Simulation summary

formula	symmetry	method	remark	result
monoclinic BrNpO$_{2}$	P2$_{1}$/m, No. 11	r2SCAN+rVV10	-	EFG tensor eigenvalue V$_{zz}$ for Br -14.8 ×10²¹ V/m²; Br quadrupolar asymmetry parameter η$_{Q}$ 0.02; size of the Br NMR quadrupolar coupling C$_{Q}$ 110 MHz; highest Br NQR frequency 55.1 MHz
Ni5As	C2/m	r²SCAN	metallic, and in good metals electrons carry most of the heat	B/G ratio 3.06; speed of sound (longitudinal) 5.50 km s⁻¹; shear wave velocity 2.63 km s⁻¹; mean sound speed 2.95 km s⁻¹; Debye temperature θ$_{D}$ 396 K; minimum lattice thermal conductivity 1.2 W m⁻¹ K⁻¹